Computed values

When a Ga atom (bonded to 5 O at 1.88 to 1.99 Å) in melt-quenched amorphous InGaZnO₄ (quench rate 270 K/ps) (pristine structure from quench run 4) is calculated with r²SCAN with semicore states (remark: such values missed their lab check; a learned potential made the glass), the quadrupole coupling C_Q of ⁷¹Ga is 10.3 MHz.
We ran r²SCAN with semicore states on a Ga atom (bonded to 5 O at 1.88 to 2.10 Å) in amorphous mixed oxide of indium, gallium and zinc in the atomic proportions 1:3:6 (pristine structure from quench run 2) (remark: such values missed their lab check; a learned potential made the glass; the sign means little, as η is near 1) and found that its quadrupole coupling C_Q of ⁷¹Ga is -20.6 MHz.
When a Ga atom (bonded to 4 O; 3.87 Å from the defect) at an O vacancy holding one H (charge +1; as H on metal; the missing O was bonded to 1 In and 2 Ga; nearest metals Zn at 2.0 Å, In at 2.3 Å, Ga at 2.7 Å, Ga at 3.1 Å and Ga at 3.4 Å) in amorphous mixed oxide of indium, gallium and zinc in the atomic proportions 1:4:1 is calculated with DFT (r2SCAN) (remark: such values missed their lab check; a learned potential made the glass; includes a lasting rearrangement of the glass), the quadrupole coupling C_Q of ⁷¹Ga is 17.6 MHz and the field-gradient asymmetry η is 0.39.
We ran LAK on r²SCAN geometries on a Ga atom (bonded to 4 O; 3.85 Å from the defect) at an O vacancy (charge 0; the missing O was bonded to 4 Zn; nearest metals Zn at 1.6 Å, Zn at 1.7 Å, Zn at 1.7 Å, Zn at 1.9 Å and Zn at 3.7 Å) in amorphous Ga-Zn oxide (Ga:Zn = 1:5) (remark: such values missed their lab check; a learned potential made the glass) and found that its quadrupole coupling C_Q of ⁷¹Ga is 29.9 MHz.
We ran DFT (r2SCAN) on a Ga atom (bonded to 4 O at 1.81 to 1.90 Å) (the lower in coupling of 2 such) in amorphous indium-gallium oxide (1:2 In:Ga) (pristine structure from quench run 1) (remark: such values missed their lab check; a learned potential made the glass; the sign means little, as η is near 1) and found that its quadrupole coupling C_Q of ⁷¹Ga is -15.9 MHz and its field-gradient asymmetry η is 0.98.
We ran HSE06 on r²SCAN geometries on a Ga atom (bonded to 5 O; to 6 O without the defect; 2.37 Å from the defect) at an O vacancy holding one H (charge +1; as H on metal; the missing O was bonded to 2 In and 2 Ga; nearest metals In at 2.0 Å, Ga at 2.3 Å, In at 2.3 Å, Ga at 2.4 Å and In at 2.9 Å) in amorphous In-Ga-Zn oxide (In:Ga:Zn = 3:2:1) (remark: such values missed their lab check; a learned potential made the glass) and found that its quadrupole coupling C_Q of ⁷¹Ga is -9.6 MHz.
We ran LAK on r²SCAN geometries on a Ga atom (bonded to 5 O at 1.81 to 2.11 Å) in amorphous Ga2O3 (defect-free, quenched sample 1) (remark: such values missed their lab check; a learned potential made the glass) and found that its quadrupole coupling C_Q of ⁷¹Ga is 22.0 MHz.
When a Ga atom (bonded to 4 O; 3.60 Å from the defect) at an O vacancy holding two H (charge +2; as one H on metal and a hydroxyl; the missing O was bonded to 2 In and 1 Ga; nearest metals Ga at 1.9 Å, In at 2.3 Å, In at 2.3 Å, Ga at 3.6 Å and In at 3.7 Å) in amorphous indium-gallium oxide (1:1 In:Ga) is calculated with HSE06 on r²SCAN geometries (remark: such values missed their lab check; a learned potential made the glass), the quadrupole coupling C_Q of ⁷¹Ga is 7.3 MHz.
When a Ga atom (bonded to 4 O at 1.80 to 1.87 Å) in amorphous mixed oxide of indium, gallium and zinc in the atomic proportions 2:2:1 (pristine structure from quench run 2) is calculated with LAK on r²SCAN geometries (remark: such values missed their lab check; a learned potential made the glass; the sign means little, as η is near 1), the quadrupole coupling C_Q of ⁷¹Ga is 14.6 MHz.
When a Ga atom (bonded to 5 O; 3.81 Å from the defect) at interstitial H (charge +1; as a hydroxyl; nearest metals Ga at 2.4 Å, Ga at 2.7 Å, In at 2.7 Å, Zn at 2.8 Å and Ga at 2.9 Å) in amorphous In-Ga-Zn oxide (In:Ga:Zn = 2:3:1) is calculated with LAK on r²SCAN geometries (remark: such values missed their lab check; a learned potential made the glass), the quadrupole coupling C_Q of ⁷¹Ga is -8.6 MHz.
When a Ga atom (bonded to 5 O; 2.85 Å from the defect) at interstitial H (charge -1; as H on metal; nearest metals Zn at 1.6 Å, Zn at 1.7 Å, In at 2.6 Å, Ga at 2.9 Å and Zn at 3.2 Å) in amorphous mixed oxide of indium, gallium and zinc in the atomic proportions 2:1:1 is calculated with LAK on r²SCAN geometries (remark: such values missed their lab check; a learned potential made the glass; usually not the lowest form at this charge; includes a lasting rearrangement of the glass), the quadrupole coupling C_Q of ⁷¹Ga is 23.6 MHz.
We ran LAK on r²SCAN geometries on a Ga atom (bonded to 4 O; 3.85 Å from the defect) at an O vacancy holding two H (charge 0; as two H on metals; the missing O was bonded to 2 In, 1 Ga and 1 Zn; nearest metals In at 2.1 Å, In at 2.1 Å, Ga at 2.3 Å, Zn at 2.8 Å and Ga at 3.3 Å) in amorphous mixed oxide of indium, gallium and zinc in the atomic proportions 3:1:2 (remark: such values missed their lab check; a learned potential made the glass; includes a lasting rearrangement of the glass) and found that its quadrupole coupling C_Q of ⁷¹Ga is -12.8 MHz.
We ran DFT (r2SCAN) on a Ga atom (bonded to 4 O; 3.21 Å from the defect) at an O vacancy holding one H (charge -1; as H on metal; the missing O was bonded to 2 In and 2 Zn; nearest metals Zn at 2.0 Å, In at 2.3 Å, In at 2.4 Å, Ga at 2.5 Å and Zn at 2.6 Å) in amorphous In-Ga-Zn oxide (In:Ga:Zn = 3:1:1) (remark: such values missed their lab check; a learned potential made the glass; it may ionize in a larger cell; metals trap two of the electrons, and in HSE06 such forms are almost never as stable as charge +1) and found that its quadrupole coupling C_Q of ⁷¹Ga is 13.4 MHz and its field-gradient asymmetry η is 0.18.
When a Ga atom (neighbours O at 1.84, 1.84 and 1.84 Å; H at 1.65 Å; nearest metal Zn at 3.09 Å; 1.65 Å from the defect) at an O vacancy holding one H (charge -1; as H on metal; the missing O was bonded to 2 Ga and 1 Zn; nearest metals Ga at 1.8 Å, Zn at 1.9 Å, Ga at 2.7 Å, Ga at 3.1 Å and Ga at 3.4 Å) in amorphous In-Ga-Zn oxide (In:Ga:Zn = 1:1:4) is calculated with HSE06 on r²SCAN geometries (remark: such values missed their lab check; a learned potential made the glass; it may ionize in a larger cell; metals trap two of the electrons, and in HSE06 such forms are almost never as stable as charge +1), the quadrupole coupling C_Q of ⁷¹Ga is 13.8 MHz and the field-gradient asymmetry η is 0.85.
We ran HSE06 on r²SCAN geometries on a Ga atom (bonded to 5 O; 3.18 Å from the defect) at an O vacancy holding one H (charge -1; as H on metal; the missing O was bonded to 3 Ga; nearest metals Ga at 1.4 Å, In at 2.1 Å, Zn at 2.4 Å, Ga at 3.3 Å and Ga at 3.4 Å) in amorphous mixed oxide of indium, gallium and zinc in the atomic proportions 1:3:2 (remark: such values missed their lab check; a learned potential made the glass; metals trap two of the electrons, and in HSE06 such forms are almost never as stable as charge +1) and found that its quadrupole coupling C_Q of ⁷¹Ga is 21.0 MHz.
When a Ga atom (with a share of the trapped electrons; neighbours O at 1.87, 1.87, 2.16 and 2.34 Å; nearest metal Ga at 2.68 Å; 1.59 Å from the defect) at an O vacancy (charge 0; the missing O was bonded to 2 Ga and 1 Zn; nearest metals Ga at 1.6 Å, Ga at 1.6 Å, Zn at 2.4 Å, Zn at 3.2 Å and Zn at 3.6 Å) in amorphous In-Ga-Zn oxide (In:Ga:Zn = 1:1:2) is calculated with DFT (r2SCAN) (remark: such values missed their lab check; a learned potential made the glass), the quadrupole coupling C_Q of ⁷¹Ga is 28.4 MHz and the field-gradient asymmetry η is 0.48.